formula	symmetry	system	theory	enthalpy difference with respect to the Pnnm structure [meV/atom]
cubic BeSe₂	Pa-3	under 2 GPa	PET-MAD-S 1.6 (machine-learned potential)	-28.19